Task: estimate the r²SCAN+rVV10 result for face-centered cubic Pt (110) grown on cubic YIr2 (110), fit 3.
Answer: work of separation W_sep 5.38 J m⁻², shortest interatomic distance across the interface 2.66 Å and ΔΦ (film relative to the substrate) 1.15 eV

Task: estimate the r²SCAN+rVV10 result for α-Ga (100) grown on cubic PtSn2 (111).
Answer: work of separation W_sep 1.11 J m⁻², shortest interatomic distance across the interface 2.73 Å and ΔΦ (film relative to the substrate) 0.220 eV